DFT results

the reaction Ti(CH3)Cl3(g) + 2 SiH3Cl(g) → TiSi2(s) + CH4(g) + 5 HCl(g) | r²SCAN+rVV10//rev-vdW-DF2 (remark: this method missed its lab check, putting depositions too far uphill) | electronic energy change of the reaction, ΔE: 2.70 eV | Δ$_r$G at 200 °C, p$_i$ = 1 bar for every gas: 1.20 eV | Δ$_r$G at 300 °C, p$_i$ = 1 bar for every gas: 0.88 eV | Δ$_r$G at 400 °C, p$_i$ = 1 bar for every gas: 0.57 eV
reaction 2 Cu(s) + Cu(P(CH3)3)(acac)(g) → Cu3P(s) + 3 C(s) + CO2(g) + 4 CH4(g), acac: acetylacetonate | RPBE//rev-vdW-DF2 (remark: this method missed its lab check, putting depositions too far uphill) | electronic energy change of the reaction, ΔE: -2.19 eV | Δ$_r$G at 200 °C, p$_i$ = 1 bar for every gas: -4.82 eV | Δ$_r$G at 300 °C, p$_i$ = 1 bar for every gas: -5.31 eV | Δ$_r$G at 400 °C, p$_i$ = 1 bar for every gas: -5.79 eV
gas–solid reaction WCl6(g) + 2 (CH3)2NNH2(g) → W(s) + 2 CH3NCH2(g) + N2(g) + 6 HCl(g), written per WCl6 molecule | optB88-vdW//rev-vdW-DF2 (remark: this method missed its lab check, putting depositions too far uphill) | electronic energy change of the reaction, ΔE: 2.57 eV | Δ$_r$G at 200 °C, p$_i$ = 1 bar for every gas: -2.47 eV | Δ$_r$G at 300 °C, p$_i$ = 1 bar for every gas: -3.35 eV | Δ$_r$G at 400 °C, p$_i$ = 1 bar for every gas: -4.24 eV
reaction Co(tmeda)Cl2(g) + 3 Al(CH3)3(g) → CoAl(s) + 2 AlCl(g) + 13/2 C2H4(g) + 2 HCN(g) + 15/2 H2(g), tmeda: tetramethylethylenediamine | RPBE//rev-vdW-DF2 (remark: this method missed its lab check, putting depositions too far uphill) | electronic energy change of the reaction, ΔE: 8.75 eV | Δ$_r$G at 200 °C, p$_i$ = 1 bar for every gas: -1.58 eV | Δ$_r$G at 300 °C, p$_i$ = 1 bar for every gas: -3.35 eV | Δ$_r$G at 400 °C, p$_i$ = 1 bar for every gas: -5.13 eV
reaction Pt(CH3)3Cp(g) + 23/2 O2(g) → Pt(s) + 8 CO2(g) + 7 H2O(g) | RPBE//rev-vdW-DF2 (remark: this method missed its lab check, putting depositions too far uphill) | electronic energy change of the reaction, ΔE: -48.23 eV | Δ$_r$G at 200 °C, p$_i$ = 1 bar for every gas: -49.11 eV | Δ$_r$G at 300 °C, p$_i$ = 1 bar for every gas: -49.36 eV | Δ$_r$G at 400 °C, p$_i$ = 1 bar for every gas: -49.62 eV
reaction 2 RuAl(s) + Al(CH3CH(CH2)CH3)3(g) → Ru2Al3(s) + 21/4 C(s) + 27/4 CH4(g) | RPBE//rev-vdW-DF2 (remark: this method missed its lab check, putting depositions too far uphill) | electronic energy change of the reaction, ΔE: -3.77 eV | Δ$_r$G at 200 °C, p$_i$ = 1 bar for every gas: -7.59 eV | Δ$_r$G at 300 °C, p$_i$ = 1 bar for every gas: -8.30 eV | Δ$_r$G at 400 °C, p$_i$ = 1 bar for every gas: -8.98 eV
reaction Cu(hfac)2(g) + 2 Al(CH3)3(g) + 21/2 H2(g) → CuAl(s) + Al(hfac)(CH3)2(g) + CH3CCH(g) + C2H4(g) + 4 CH4(g) + 2 H2O(g) + 6 HF(g), hfac: hexafluoroacetylacetonate | r²SCAN+rVV10//rev-vdW-DF2 (remark: this method missed its lab check, putting depositions too far uphill) | electronic energy change of the reaction, ΔE: -8.86 eV | Δ$_r$G at 200 °C, p$_i$ = 1 bar for every gas: -9.11 eV | Δ$_r$G at 300 °C, p$_i$ = 1 bar for every gas: -9.47 eV | Δ$_r$G at 400 °C, p$_i$ = 1 bar for every gas: -9.79 eV
reaction 5 HfBr4(g) + 8 SiHCl3(g) + 10 H2(g) → Hf5Si4(s) + 4 SiCl4(g) + 20 HBr(g) + 8 HCl(g) | optB88-vdW//rev-vdW-DF2 (remark: this method missed its lab check, putting depositions too far uphill) | electronic energy change of the reaction, ΔE: 28.65 eV | Δ$_r$G at 200 °C, p$_i$ = 1 bar for every gas: 22.88 eV | Δ$_r$G at 300 °C, p$_i$ = 1 bar for every gas: 21.75 eV | Δ$_r$G at 400 °C, p$_i$ = 1 bar for every gas: 20.64 eV
reaction Ir(EtCp)(chd)(g) + 39/4 O2(g) → Ir(s) + C6H6(g) + 7 CO2(g) + 11/2 H2O(g), chd: 1,3-cyclohexadiene | r²SCAN+rVV10//rev-vdW-DF2 (remark: this method missed its lab check, putting depositions too far uphill) | electronic energy change of the reaction, ΔE: -40.79 eV | Δ$_r$G at 200 °C, p$_i$ = 1 bar for every gas: -42.37 eV | Δ$_r$G at 300 °C, p$_i$ = 1 bar for every gas: -42.74 eV | Δ$_r$G at 400 °C, p$_i$ = 1 bar for every gas: -43.11 eV
reaction 23 Mo2N(s) + Mo(C6H6)2(g) → 12 Mo2C(s) + 23 MoN(s) + 6 H2(g) | r²SCAN+rVV10//rev-vdW-DF2 (remark: this method missed its lab check, putting depositions too far uphill) | electronic energy change of the reaction, ΔE: -8.81 eV | Δ$_r$G at 200 °C, p$_i$ = 1 bar for every gas: -11.66 eV | Δ$_r$G at 300 °C, p$_i$ = 1 bar for every gas: -11.96 eV | Δ$_r$G at 400 °C, p$_i$ = 1 bar for every gas: -12.25 eV
the reaction Ni(dmap)2(g) + 2 AlH(CH3)2(g) → Ni(s) + 2 Al(dmap)(CH3)2(g) + H2(g), dmap: 1-dimethylamino-2-propoxide | RPBE//rev-vdW-DF2 (remark: this method missed its lab check, putting depositions too far uphill) | electronic energy change of the reaction, ΔE: -4.60 eV | Δ$_r$G at 200 °C, p$_i$ = 1 bar for every gas: -4.24 eV | Δ$_r$G at 300 °C, p$_i$ = 1 bar for every gas: -4.18 eV | Δ$_r$G at 400 °C, p$_i$ = 1 bar for every gas: -4.12 eV
reaction CoCp(CO)2(g) + 9/2 chd(g) → Co(s) + 9/2 C6H6(g) + 5/2 C2H4(g) + 2 CO(g) + 2 H2(g), chd: 1,3-cyclohexadiene | rev-vdW-DF2 (remark: this method missed its lab check, putting depositions too far uphill) | electronic energy change of the reaction, ΔE: 0.79 eV | Δ$_r$G at 200 °C, p$_i$ = 1 bar for every gas: -3.38 eV | Δ$_r$G at 300 °C, p$_i$ = 1 bar for every gas: -4.11 eV | Δ$_r$G at 400 °C, p$_i$ = 1 bar for every gas: -4.85 eV
ZrI$_4$(g) + 2 Si$_2$H$_6$(g) → ZrSi$_2$(s) + 2 SiI$_2$(g) + 6 H$_2$(g) | rev-vdW-DF2 (remark: this method missed its lab check, putting depositions too far uphill) | electronic energy change of the reaction, ΔE: 2.24 eV | Δ$_r$G at 200 °C, p$_i$ = 1 bar for every gas: -0.73 eV | Δ$_r$G at 300 °C, p$_i$ = 1 bar for every gas: -1.28 eV | Δ$_r$G at 400 °C, p$_i$ = 1 bar for every gas: -1.84 eV
reaction 22/5 Ti5Si3(s) + Si2H6(g) → 19/5 Ti5Si4(s) + 3 TiH2(s) | r²SCAN+rVV10//rev-vdW-DF2 (remark: not checked against measurements) | electronic energy change of the reaction, ΔE: -5.41 eV | Δ$_r$G at 200 °C, p$_i$ = 1 bar for every gas: -4.01 eV | Δ$_r$G at 300 °C, p$_i$ = 1 bar for every gas: -3.74 eV | Δ$_r$G at 400 °C, p$_i$ = 1 bar for every gas: -3.46 eV
gas–solid reaction RhH(PF$_3$)$_4$(g) + 1/4 O$_2$(g) → Rh(s) + 4 PF$_3$(g) + 1/2 H$_2$O(g), written per RhH(PF$_3$)$_4$ molecule | optB88-vdW//rev-vdW-DF2 (remark: this method missed its lab check, putting depositions too far uphill) | electronic energy change of the reaction, ΔE: 0.65 eV | Δ$_r$G at 200 °C, p$_i$ = 1 bar for every gas: -1.95 eV | Δ$_r$G at 300 °C, p$_i$ = 1 bar for every gas: -2.45 eV | Δ$_r$G at 400 °C, p$_i$ = 1 bar for every gas: -2.95 eV
reaction Ni2Al3(s) + Ni(CH2CHCH2)2(g) → 3 NiAl(s) + 7/2 C(s) + 5/2 CH4(g) | r²SCAN+rVV10//rev-vdW-DF2 (remark: this method missed its lab check, putting depositions too far uphill) | electronic energy change of the reaction, ΔE: -4.87 eV | Δ$_r$G at 200 °C, p$_i$ = 1 bar for every gas: -5.70 eV | Δ$_r$G at 300 °C, p$_i$ = 1 bar for every gas: -5.86 eV | Δ$_r$G at 400 °C, p$_i$ = 1 bar for every gas: -6.01 eV
reaction consuming 5 Ti(CH$_3$)Cl$_3$(g) and 18 SiH$_4$(g) and releasing 15 SiH$_3$Cl(g), 11 H$_2$(g) and 5 CH$_4$(g) per Ti$_5$Si$_3$(s) formed | optB88-vdW//rev-vdW-DF2 (remark: this method missed its lab check, putting depositions too far uphill) | electronic energy change of the reaction, ΔE: -2.22 eV | Δ$_r$G at 200 °C, p$_i$ = 1 bar for every gas: -5.82 eV | Δ$_r$G at 300 °C, p$_i$ = 1 bar for every gas: -6.61 eV | Δ$_r$G at 400 °C, p$_i$ = 1 bar for every gas: -7.43 eV
the reaction 1/2 [ScCl3]2(g) + 5/6 Si3H8(g) → ScSi(s) + 3/2 SiCl2(g) + 10/3 H2(g) | optB88-vdW//rev-vdW-DF2 (remark: this method missed its lab check, putting depositions too far uphill) | electronic energy change of the reaction, ΔE: 3.19 eV | Δ$_r$G at 200 °C, p$_i$ = 1 bar for every gas: 1.13 eV | Δ$_r$G at 300 °C, p$_i$ = 1 bar for every gas: 0.75 eV | Δ$_r$G at 400 °C, p$_i$ = 1 bar for every gas: 0.36 eV
the reaction 3/4 Co(s) + N2O(g) → 1/4 Co3O4(s) + N2(g) | r²SCAN+rVV10//rev-vdW-DF2 (remark: not checked against measurements) | electronic energy change of the reaction, ΔE: -2.92 eV | Δ$_r$G at 200 °C, p$_i$ = 1 bar for every gas: -2.85 eV | Δ$_r$G at 300 °C, p$_i$ = 1 bar for every gas: -2.83 eV | Δ$_r$G at 400 °C, p$_i$ = 1 bar for every gas: -2.81 eV
reaction CoH(PF3)4(g) + 2 SiH2I2(g) → CoSi2(s) + 4 PF3(g) + 1/2 H2(g) + 4 HI(g) | optB88-vdW//rev-vdW-DF2 (remark: this method missed its lab check, putting depositions too far uphill) | electronic energy change of the reaction, ΔE: 3.30 eV | Δ$_r$G at 200 °C, p$_i$ = 1 bar for every gas: -0.83 eV | Δ$_r$G at 300 °C, p$_i$ = 1 bar for every gas: -1.60 eV | Δ$_r$G at 400 °C, p$_i$ = 1 bar for every gas: -2.36 eV
the reaction 12/13 ZrAl3(s) + AlH3(N(CH3)3)(g) → 9/13 Al4C3(s) + AlN(s) + 12/13 ZrC(s) + 6 H2(g) | r²SCAN+rVV10//rev-vdW-DF2 (remark: this method missed its lab check, putting depositions too far uphill) | electronic energy change of the reaction, ΔE: -2.85 eV | Δ$_r$G at 200 °C, p$_i$ = 1 bar for every gas: -6.42 eV | Δ$_r$G at 300 °C, p$_i$ = 1 bar for every gas: -6.94 eV | Δ$_r$G at 400 °C, p$_i$ = 1 bar for every gas: -7.49 eV
reaction Cu(dmap)2(g) → Cu(s) + Hdmap(g) + CH3N(CH3)CH2C(CH3)O(g), Hdmap: 1-dimethylamino-2-propanol, dmap: 1-dimethylamino-2-propoxide | optB88-vdW//rev-vdW-DF2 (remark: this method missed its lab check, putting depositions too far uphill) | electronic energy change of the reaction, ΔE: -0.47 eV | Δ$_r$G at 200 °C, p$_i$ = 1 bar for every gas: -1.58 eV | Δ$_r$G at 300 °C, p$_i$ = 1 bar for every gas: -1.80 eV | Δ$_r$G at 400 °C, p$_i$ = 1 bar for every gas: -2.01 eV
reaction Ti(CH3CH(CH3)O)4(g) + 3 [Al(CH3)2Cl]2(g) → Al3Ti(s) + 3 Al(CH3)Cl2(g) + 4 CH3CHCH2(g) + 5/3 CH3CCH(g) + 4 CO(g) + 73/6 H2(g) | rev-vdW-DF2 (remark: this method missed its lab check, putting depositions too far uphill) | electronic energy change of the reaction, ΔE: 22.92 eV | Δ$_r$G at 200 °C, p$_i$ = 1 bar for every gas: 6.60 eV | Δ$_r$G at 300 °C, p$_i$ = 1 bar for every gas: 3.81 eV | Δ$_r$G at 400 °C, p$_i$ = 1 bar for every gas: 1.02 eV
the reaction RuCp2(g) + chd(g) → Ru(s) + C6H6(g) + 2 CpH(g), chd: 1,3-cyclohexadiene | r²SCAN+rVV10//rev-vdW-DF2 (remark: this method missed its lab check, putting depositions too far uphill) | electronic energy change of the reaction, ΔE: 0.06 eV
reaction 13/3 Al(CH3CH(CH2)CH3)3(g) + [RuCl2(CO)3]2(g) → Ru2Al3(s) + 4/3 AlCl3(g) + 13 CH3C(CH2)CH3(g) + 6 CO(g) + 13/2 H2(g) | rev-vdW-DF2 (remark: this method missed its lab check, putting depositions too far uphill) | electronic energy change of the reaction, ΔE: 7.97 eV | Δ$_r$G at 200 °C, p$_i$ = 1 bar for every gas: -9.35 eV | Δ$_r$G at 300 °C, p$_i$ = 1 bar for every gas: -12.48 eV | Δ$_r$G at 400 °C, p$_i$ = 1 bar for every gas: -15.60 eV
reaction Ti(CH3CH(CH3)O)4(g) + 5 AlH(CH3)2(g) → TiAl(s) + 4 Al(CH3CH(CH3)O)(CH3)2(g) + 3/2 H2(g) + 2 CH4(g) | optB88-vdW//rev-vdW-DF2 (remark: this method missed its lab check, putting depositions too far uphill) | electronic energy change of the reaction, ΔE: -3.30 eV | Δ$_r$G at 200 °C, p$_i$ = 1 bar for every gas: -3.45 eV | Δ$_r$G at 300 °C, p$_i$ = 1 bar for every gas: -3.54 eV | Δ$_r$G at 400 °C, p$_i$ = 1 bar for every gas: -3.62 eV
HfI$_4$(g) + 2 Si$_2$H$_6$(g) → HfSi$_2$(s) + 2 SiI$_2$(g) + 6 H$_2$(g) | optB88-vdW//rev-vdW-DF2 (remark: this method missed its lab check, putting depositions too far uphill) | electronic energy change of the reaction, ΔE: 2.91 eV | Δ$_r$G at 200 °C, p$_i$ = 1 bar for every gas: -0.06 eV | Δ$_r$G at 300 °C, p$_i$ = 1 bar for every gas: -0.62 eV | Δ$_r$G at 400 °C, p$_i$ = 1 bar for every gas: -1.18 eV
reaction 5 MoOCl4(g) + 8 SiH3N(CH3)2(g) → Mo5Si3(s) + 5 SiCl4(g) + 3 CH3NCH2(g) + 5 HCN(g) + 5 CO(g) + 26 H2(g) | optB88-vdW//rev-vdW-DF2 (remark: this method missed its lab check, putting depositions too far uphill) | electronic energy change of the reaction, ΔE: 11.66 eV | Δ$_r$G at 200 °C, p$_i$ = 1 bar for every gas: -10.86 eV | Δ$_r$G at 300 °C, p$_i$ = 1 bar for every gas: -14.68 eV | Δ$_r$G at 400 °C, p$_i$ = 1 bar for every gas: -18.54 eV
Ru(CO)$_5$(g) + 2 Al(C$_2$H$_5$)$_3$(g) → RuAl$_2$(s) + 6 C$_2$H$_4$(g) + 5 CO(g) + 3 H$_2$(g) | RPBE//rev-vdW-DF2 (remark: this method missed its lab check, putting depositions too far uphill) | electronic energy change of the reaction, ΔE: 5.75 eV | Δ$_r$G at 200 °C, p$_i$ = 1 bar for every gas: -2.18 eV | Δ$_r$G at 300 °C, p$_i$ = 1 bar for every gas: -3.60 eV | Δ$_r$G at 400 °C, p$_i$ = 1 bar for every gas: -5.01 eV
the reaction Ru(acac)2(CO)2(g) + 11/6 SiH3Cl(g) → RuSi(s) + 1/6 SiHCl3(g) + 2 CH3CHO(g) + 4/3 CH3CCH(g) + 2/3 SiCl2(g) + 4 CO(g) + 3 H2(g), acac: acetylacetonate | optB88-vdW//rev-vdW-DF2 (remark: this method missed its lab check, putting depositions too far uphill) | electronic energy change of the reaction, ΔE: 7.79 eV | Δ$_r$G at 200 °C, p$_i$ = 1 bar for every gas: 0.99 eV | Δ$_r$G at 300 °C, p$_i$ = 1 bar for every gas: -0.26 eV | Δ$_r$G at 400 °C, p$_i$ = 1 bar for every gas: -1.51 eV
the reaction 2 Ni(PF3)4(g) + 27 [Al(CH3)2Cl]2(g) + 57/2 H2(g) → Ni2Al3(s) + 24 Al(CH3)2F(g) + 27 Al(CH3)Cl2(g) + 33 CH4(g) + 8 PH3(g) | r²SCAN+rVV10//rev-vdW-DF2 (remark: this method missed its lab check, putting depositions too far uphill) | electronic energy change of the reaction, ΔE: -1.62 eV | Δ$_r$G at 200 °C, p$_i$ = 1 bar for every gas: -29.41 eV | Δ$_r$G at 300 °C, p$_i$ = 1 bar for every gas: -35.31 eV | Δ$_r$G at 400 °C, p$_i$ = 1 bar for every gas: -41.02 eV
reaction Al(CH3CH(CH2)CH3)3(g) + RuCp2(g) → RuAl(s) + 2 CpH(g) + 3 CH3C(CH2)CH3(g) + 1/2 H2(g) | RPBE//rev-vdW-DF2 (remark: this method missed its lab check, putting depositions too far uphill) | electronic energy change of the reaction, ΔE: 0.14 eV